Simulation summary

With revPBE, we obtain for CsCl-type cobalt monosilicide a density of states within about 0.2 eV of the Fermi level of 0.837 states/eV per atom, a mean Fermi velocity of 2.595 10⁵ m/s, a spin polarisation near the Fermi level of -56.99 %, a largest spin moment on one atom of 0.632 μB and an energy relative to the P213 structure of 208.8 meV/atom.